Calculated properties

binary-encounter-Bethe (BEB) theory on Hartree-Fock orbitals with an ωB97M-V threshold gives gaseous Ti(C5Me5)(OMe) (name: methoxo(pentamethylcyclopentadienyl)titanium) (remark: not checked against measurements; Hartree-Fock's electronic state may differ from DFT's) a total ionization cross section at an incident electron energy of 50 eV of 30.0 Å², a total ionization cross section at an incident electron energy of 70 eV of 31.9 Å², a total ionization cross section at an incident electron energy of 100 eV of 31.3 Å², a total ionization cross section at an incident electron energy of 200 eV of 25.0 Å², a total ionization cross section at an incident electron energy of 500 eV of 14.8 Å² and a total ionization cross section at an incident electron energy of 1000 eV of 8.99 Å².
binary-encounter-Bethe (BEB) theory on Hartree-Fock orbitals with an ωB97M-V threshold predicts that gaseous Cu(allyl) (name: (allyl)copper) (remark: not checked against measurements; Hartree-Fock's electronic state may differ from DFT's) has a total ionization cross section at an incident electron energy of 50 eV of 9.71 Å², a total ionization cross section at an incident electron energy of 70 eV of 10.5 Å², a total ionization cross section at an incident electron energy of 100 eV of 10.5 Å², a total ionization cross section at an incident electron energy of 200 eV of 8.97 Å², a total ionization cross section at an incident electron energy of 500 eV of 5.77 Å² and a total ionization cross section at an incident electron energy of 1000 eV of 3.67 Å².
binary-encounter-Bethe (BEB) theory on Hartree-Fock orbitals with an ωB97M-V threshold gives gaseous MoCp(CO)2(NO) (name: dicarbonyl(cyclopentadienyl)(nitrosyl)molybdenum) (remark: not checked against measurements; its ionization threshold is unsure; Hartree-Fock's electronic state may differ from DFT's) a total ionization cross section at an incident electron energy of 50 eV of 21.3 Å², a total ionization cross section at an incident electron energy of 70 eV of 23.1 Å², a total ionization cross section at an incident electron energy of 100 eV of 23.0 Å², a total ionization cross section at an incident electron energy of 200 eV of 18.9 Å², a total ionization cross section at an incident electron energy of 500 eV of 11.5 Å² and a total ionization cross section at an incident electron energy of 1000 eV of 7.04 Å².
binary-encounter-Bethe (BEB) theory on Hartree-Fock orbitals with an ωB97M-V threshold gives gaseous Ir(acac)(cod) (name: (acetylacetonato)(1,5-cyclooctadiene)iridium) (remark: not checked against measurements; Hartree-Fock's electronic state may differ from DFT's) a total ionization cross section at an incident electron energy of 50 eV of 37.2 Å², a total ionization cross section at an incident electron energy of 70 eV of 39.7 Å², a total ionization cross section at an incident electron energy of 100 eV of 39.0 Å², a total ionization cross section at an incident electron energy of 200 eV of 31.4 Å², a total ionization cross section at an incident electron energy of 500 eV of 18.6 Å² and a total ionization cross section at an incident electron energy of 1000 eV of 11.3 Å².